Computed values

Formula  Space group  Functional  Volume [A^3/atom]
tetragonal KSr2AsO  P4/mmm, #123  WC  24.6
monoclinic Hg2Cd2Se3Te  Pm, #6  DFT-HSE06  30.7